Computed values

cobalt disilicide (CoSi$_{2}$) in Fm$\bar{3}$m, no. 225, Ir randomly substituted for Co, c = 12.1/100 per lattice site, or 36% relative to Co sites only; DFT-PBEsol (remark: a cell changed shape, which a film might not allow); typical d$_{NN}$(Ir–Ir): 3.65 angstrom; typical nearest-neighbor distance from Ir to Co: 3.78 angstrom; typical nearest-neighbor distance from Ir to Si: 2.40 angstrom; typical d$_{NN}$(Co–Co): 3.73 angstrom; typical nearest-neighbor distance from Co to Si: 2.27 angstrom; typical d$_{NN}$(Si–Si): 2.56 angstrom